We ran GGA-PBE on the PbSn$_{2}$SeTe$_{2}$(11-20) surface [P3m1, trigonal] (8.8 Å thick) and found that its ionization potential is 4.38 eV.

We ran SevenNet-0 (machine-learned potential) on Tl$_{2}$Ag$_{2}$AsCl [Pmn2$_{1}$, orthorhombic] and found that its lowest optical phonon at the zone centre (negative if imaginary) is 12.07 cm⁻¹.

Experiment gives InP (F-43m) a = 5.869 Å (zincblende, table headed low temperature) and a density of 4787 kg/m³, or 4.787 g/cm³ (cubic -43m). We ran GGA-PBEsol on zincblende InP and found that its lattice constant a is 5.878 Å, its density is 4.768 g/cm³, its mean distance to the nearest neighbour is 2.545 Å and its mean distance from P to its 4 nearest neighbours is 2.545 Å.

When Sn2GeSi [P3m1] is calculated with DFT-LDA, the density of states within about 0.4 eV of the Fermi level is 0.120 states/eV per atom.

We ran PET-OMat-S (machine-learned potential) on a neutral missing Zn atom (VZn) in wurtzite ZnO (Zn-rich environment, 36 atoms per supercell) and found that its formation energy is 5.29 eV.

We ran PET-OMat-S (machine-learned potential) on ordered Si$_{0.5}$Ge$_{2.5}$N$_{4}$ [Pm, monoclinic] and found that its energy of mixing from Si3N4 and Ge3N4 in the P63/m structure is 10.34 meV/atom.

When AgCuS2 [P21/c] is calculated with PET-OMat-S (machine-learned potential) (remark: doubtful: it relaxed to a cell whose proportions differ from the given one's by over 8%), the shear modulus (Hill average) is 15.15 GPa and the Young's modulus (Hill average) is 40.40 GPa.

We ran GGA-PBE on P incorporated on the C sublattice (PC) in CSi$_{7}$ [Amm2, orthorhombic] (site fraction 1/4) and found that its density of states within about 0.4 eV of the Fermi level is 0.105 states/eV per atom.